First-principles data

According to DFT-PBEsol, a (11-20) film of BaTiF6 (about 7 Å thick, with Br for the outermost F) has an electron affinity of 5.17 eV. According to DFT (LDA), a (100)-oriented surface of tetragonal sodium magnesium tin selenide (Na2MgSnSe4) in I-4, tetragonal (film thickness 10.3 Å) has an electron affinity of 4.17 eV. According to DFT-HSE06, a (0001)-oriented surface of rhombohedral tin sesquiselenide in R-3c, rhombohedral (film thickness 13.0 Å) (remark: doubtful: this k-mesh is coarse for a metal) has an electron affinity of 4.52 eV. According to MS0, a 2D sheet of trigonal TeAsCl in P3m1, trigonal (thickness 1 layer) (remark: doubtful) has an electron affinity of 3.63 eV. According to DFT-r2SCAN, the (010) surface of PbSO3 in P21/m (8.0 Å film) has an electron affinity of 3.30 eV. At the DFT-r2SCAN level, a (100)-oriented surface of monoclinic cesium cadmium indium phosphide (CsCdInP2) in C2/m, monoclinic (film thickness 6.8 Å) shows an electron affinity of 2.35 eV. At the r2SCAN+rVV10 level, a 2D sheet of WSTe shows an electron affinity of 3.80 eV. According to SG4, a (010)-oriented film of magnesium cadmium sulfide (Mg5CdS6) (≈11-Å-thick layer, film plane {110} in the underlying cubic frame) has an electron affinity of 3.34 eV. According to DFT-HSE06, a (110)-oriented surface of α-sodium vanadium trioxide in C2/c, monoclinic (film thickness 13.8 Å) has an electron affinity of 3.50 eV. At the DFT-r2SCAN level, a (110)-oriented surface of monoclinic sodium nickel dioxide in P21/c, monoclinic (film thickness 11.7 Å) shows an electron affinity of 3.99 eV. According to DFT (LDA), the (100) surface of Rb4GaI5 in I4 (11.2 Å film) has an electron affinity of 1.66 eV. According to MS0, the (11-20) surface of HfTeH2 in R3m (7.1 Å film) has an electron affinity of 3.79 eV. At the DFT-r2SCAN level, a (100)-oriented surface of orthorhombic francium rubidium bromide (Fr4RbBr5) in Immm, orthorhombic (film thickness 10.2 Å) shows an electron affinity of 1.33 eV. According to HSE06+D3, a 2D sheet of rhombohedral cadmium diiodide in R-3m, rhombohedral (2 ML) has an electron affinity of 3.60 eV. At the rMS-RPBEl level, a 2D sheet of rhombohedral GeRhTe3 in R-3, rhombohedral (3 ML) shows an electron affinity of 4.27 eV. According to DFT-PBEsol, a (100)-oriented surface of orthorhombic Ag2TeS in Cmc21, orthorhombic (film thickness 8.9 Å) has an electron affinity of 4.08 eV.